Computed values

Task: estimate the r2SCAN+rVV10 result for an unsupported (-111) nanosheet comprising 6 cationic layers of m-Hf0.5Zr0.5O2 (P21/c) (Hf and Zr in alternate planes, with 2 H2O taken up on each face, doped with 2 La for Hf and 1 O vacancy per 44 Å² cell, dopants in the second cation layer at the face with the higher vacuum level before doping) (remark: not checked against measurements).
Answer: mean effective coordination number of La 7.0, mean bond length of La 2.401 Å, mean Bader charge of La 2.12 e, shortest distance from La to La 3.66 Å, shortest distance from La to O vacancy 3.48 Å and mean change in the bond vectors far from the dopants 0.05 Å